Within DFT (r2SCAN), Cu6Zn3Sn3Se4S8 [Cm] is found to have a band gap Eg neglecting spin-orbit coupling (r2SCAN) of 0.19 eV.
Ag2 Ge1 Hg1 S3 Te1 [Cm, #8] was studied in DFT (r2SCAN), where its band gap Eg neglecting spin-orbit coupling (r2SCAN) equals 0.26 eV.
C₂₆H₂₂O₁₀ [P1̄, #2] was studied in DFT (r2SCAN), where its band gap Eg neglecting spin-orbit coupling (r2SCAN) equals 2.78 eV.
C₁₂H₁₂F₃NO₃S [P1, #1] was studied in DFT (r2SCAN), where its band gap Eg neglecting spin-orbit coupling (r2SCAN) equals 4.23 eV.
Within DFT (r2SCAN), C₁₃H₁₃NO [P1̄, #2] is found to have a band gap Eg neglecting spin-orbit coupling (r2SCAN) of 3.71 eV.
Within DFT (r2SCAN), C₁₂H₁₂Br₄N₂O₄ [C2/c, #15] is found to have a band gap Eg neglecting spin-orbit coupling (r2SCAN) of 3.62 eV.
Within DFT (r2SCAN), Cd4 S1 Se3 [Pmn2₁, #31] is found to have a band gap Eg neglecting spin-orbit coupling (r2SCAN) of 1.26 eV.
SrIn2P2 [P63/mmc] was studied in DFT (r2SCAN), where its band gap Eg neglecting spin-orbit coupling (r2SCAN) equals 0.81 eV.